First-principles data

compound & space group & system & method & remark & result \\
\hline
4H-Ge & P63/mmc & +1.5% biaxial strain in the (0001) plane & LDA & - & lowest optical phonon at the zone centre (negative if imaginary) 49.69 cm⁻¹ \\
In₂AlP₂Sb & Imm2, no. 44 & +0.75% isotropic strain within the (100) plane & PET-OMAD-S (machine-learned potential) & - & lowest optical phonon at the zone centre (negative if imaginary) 53.87 cm⁻¹ \\
SnPbSe₂ & R-3m, no. 166 & - & r2SCAN & - & lowest optical phonon at the zone centre (negative if imaginary) -31.28 cm⁻¹ \\
WMoSe₄ & Pmma, no. 51 & - & PBE+D3(BJ) & - & lowest optical phonon at the zone centre (negative if imaginary) 27.91 cm⁻¹ \\
TaSbO5 & Pm & -4.5% biaxial strain in the (001) plane & PBEsol & - & lowest optical phonon at the zone centre (negative if imaginary) 83.87 cm⁻¹; mean electronic relative permittivity 4.680; long-wavelength refractive index (mean over directions) 2.163 \\
2H-AgCoO2 & P63/mmc & +0.75% biaxial strain in the (0001) plane & r2SCAN & - & lowest optical phonon at the zone centre (negative if imaginary) 39.01 cm⁻¹ \\
Ni2TiAl & Fm-3m & - & PBEsol & - & lowest optical phonon at the zone centre (negative if imaginary) 117.5 cm⁻¹ \\
CuAu-ordered InGaSb₂ & - & +0.8% uniaxial deformation along [100] & PBEsol & - & lowest optical phonon at the zone centre (negative if imaginary) 42.12 cm⁻¹ \\
SrPbHf2O6 & Amm2 & - & SevenNet-0 (machine-learned potential) & - & lowest optical phonon at the zone centre (negative if imaginary) 51.41 cm⁻¹ \\
cubic perovskite CaTiO₃ & - & - & PBEsol & - & lowest optical phonon at the zone centre (negative if imaginary) -141.4 cm⁻¹ \\
wurtzite ZnO & P63mc & - & r²SCAN+D3(BJ)-ATM & - & lowest optical phonon at the zone centre (negative if imaginary) 91.36 cm⁻¹ \\
SnTiO₂Se & Pmm2, no. 25 & - & SevenNet-0 (machine-learned potential) & doubtful: it relaxed to a cell whose proportions differ from the given one's by over 8% & lowest optical phonon at the zone centre (negative if imaginary) -121.2 cm⁻¹ \\
ScCo₄Al₈ & I4/mmm, no. 139 & - & PET-OMat-S (machine-learned potential) & - & lowest optical phonon at the zone centre (negative if imaginary) 113.5 cm⁻¹ \\
Pb2SeTe & R-3m & - & GFN1-xTB (tight binding) & - & lowest optical phonon at the zone centre (negative if imaginary) -41.35 cm⁻¹ \\
Na₂WF₄Cl₂ & P4/mmm, no. 123 & - & PET-MAD-S 1.6 (machine-learned potential) & doubtful: it relaxed to a cell whose proportions differ from the given one's by over 8% & lowest optical phonon at the zone centre (negative if imaginary) -30.75 cm⁻¹ \\
In₆AlP₃Sb₄ & R3m, no. 160 & - & PBEsol & - & lowest optical phonon at the zone centre (negative if imaginary) 22.05 cm⁻¹ \\
CdCl₂ & - & sheet & revTPSS & - & lowest optical phonon at the zone centre (negative if imaginary) 124.4 cm⁻¹ \\
LiHf₅ & P-62m, no. 189 & - & SevenNet-0 (machine-learned potential) & - & lowest optical phonon at the zone centre (negative if imaginary) 47.79 cm⁻¹ \\
Na₂Pt & P6₃/mmc, no. 194 & - & MACE-MPA-0 (machine-learned potential) & - & lowest optical phonon at the zone centre (negative if imaginary) -35.92 cm⁻¹ \\
Ge2PBr & - & sheet, +1% biaxial strain in its plane & PBEsol & - & lowest optical phonon at the zone centre (negative if imaginary) 41.48 cm⁻¹ \\
Al2O3 & R3m & -2% biaxial strain in the (0001) plane & PET-OMAD-S (machine-learned potential) & - & lowest optical phonon at the zone centre (negative if imaginary) 230.7 cm⁻¹ \\
WC-type MoN & P-6m2 & +2% uniaxial strain along [1-100] & LDA & - & lowest optical phonon at the zone centre (negative if imaginary) 505.5 cm⁻¹ \\
GeSe & - & sheet, under an in-plane biaxial strain of +1.5% & PBEsol & - & lowest optical phonon at the zone centre (negative if imaginary) 66.27 cm⁻¹ \\
RuNiAl₂ & P4/mmm, no. 123 & -0.8% uniaxial deformation along [001] & PET-OMat-S (machine-learned potential) & - & lowest optical phonon at the zone centre (negative if imaginary) 161.2 cm⁻¹ \\
H₂ZrTeO₆ & R-3, no. 148 & - & MACE-MPA-0 (machine-learned potential) & - & lowest optical phonon at the zone centre (negative if imaginary) -1358 cm⁻¹ \\
SrCaTa₂O₆ & Imm2, no. 44 & - & SevenNet-l3i5 (machine-learned potential) & - & lowest optical phonon at the zone centre (negative if imaginary) 39.27 cm⁻¹ \\
Zr2N2S & P-3m1 & -1.2% biaxial strain in the (11-20) plane & PET-OMat-S+D3(BJ) (machine-learned potential) & - & lowest optical phonon at the zone centre (negative if imaginary) 159.8 cm⁻¹ \\
MoSe₂ & - & sheet, ε_yy = +2.4%, other strain components zero, y in-plane and ⊥ shortest lattice vector & GFN1-xTB (tight binding) & - & lowest optical phonon at the zone centre (negative if imaginary) 135.9 cm⁻¹ \\
Cd₂InN & Cmcm, no. 63 & - & PET-MAD-S 1.6 (machine-learned potential) & doubtful: it relaxed to a cell whose proportions differ from the given one's by over 8% & lowest optical phonon at the zone centre (negative if imaginary) -25.58 cm⁻¹ \\
TiCrC₂ & R-3m, no. 166 & -1.2% uniaxial deformation along [0001] & PET-OMat-S (machine-learned potential) & - & lowest optical phonon at the zone centre (negative if imaginary) 146.5 cm⁻¹ \\
TiSiO₄ & Cmmm, no. 65 & +0.8% uniaxial deformation along [100] & PBE & - & lowest optical phonon at the zone centre (negative if imaginary) -75.91 cm⁻¹ \\
MgZn₃S₂Se₂ & P3m1, no. 156 & uniaxially strained by -2.25% along [0001], zero transverse strain & MACE-MPA-0 (machine-learned potential) & - & lowest optical phonon at the zone centre (negative if imaginary) 42.90 cm⁻¹ \\